DFT results

compound	system	functional	remark	Δz of the departing fragment at 283.3 fs [Å]	Δz of the departing fragment at 380.8 fs [Å]	Δz of the departing fragment at 430.3 fs [Å]
amorphous HfO2 with 6.7 OH per nm², then modified (added HCl: 3.3 per nm²)	recoil ejection of HfCl(OH2) from the surface, kick along the outward normal to the group fragment of 1 Hf, 1 Cl, 1 O and 2 H as a whole, which has 5 Hf-O bonds to the surface and whose Hf lies 2.37 Å below the highest atom, 1.19 nm² cell at 0 K, one trajectory after a recoil of 11.6 eV, the departing fragment being the kicked atoms with any ligands that hung on them, less any that have broken away	r²SCAN molecular dynamics	may be off, as the trajectory didn't conserve energy well; a learned potential made the glass	3.51	4.01	4.60